DFT results

Calculations on the CH$_{2}$N/Ru(0001) adsorption system with RPBE//rev-vdW-DF2 (remark: the same calculation in rev-vdW-DF2 missed its lab check) yield a formation energy (gas-phase references: CH$_{4}$, NH$_{3}$, H$_{2}$) of 1.29 eV. Calculations on O-site vacancy in a low-density amorphous InGaZnO$_{4}$ model (4.75 g/cm³) (site-averaged (5 sites), O site coordinated by 2 In + 1 Ga, E$_{F}$ = E$_{CBM}$, reference ½O$_{2}$) with DFT-HSE06 (remark: a learned potential made the glass; not checked against measurements) yield an E$_{form}$, charge state +2 of 4.37 eV and an E$_{form}$, charge state 0 of 3.38 eV. Calculations on cyclo[CH$_{2}$CH$_{2}$CH$_{2}$CH$_{2}$CH$_{2}$CH$_{2}$CH$_{2}$CH]* on Rh(211) with r²SCAN+rVV10//rev-vdW-DF2 (remark: the same calculation in rev-vdW-DF2 missed its lab check; the slab's lower magnetic state isn't used) yield a formation energy (reference species: CH$_{4}$(g), H$_{2}$(g)) of 5.34 eV. With optB88-vdW//rev-vdW-DF2, we obtain for BH on Mo(110) with 23.2 preadsorbed B atoms per nm² (surface cell area 1.12 nm²) (remark: the same calculation in rev-vdW-DF2 missed its lab check on clean surfaces) a formation energy (reference species: BH$_{3}$(g), H$_{2}$(g)) of -1.87 eV and a change in adsorbate binding energy from the clean surface (positive = weakened, negative = strengthened) of -0.35 eV. With rev-vdW-DF2, we obtain for the Ir(CH$_{2}$CHCH$_{2}$)$_{2}$(CH$_{2}$CHCH)/Ir(211) adsorption system (remark: this method missed its lab check; some starts fell apart, so it may be short-lived) a formation energy referenced to solid Ir and gas-phase CH$_{4}$ and H$_{2}$ of 5.20 eV.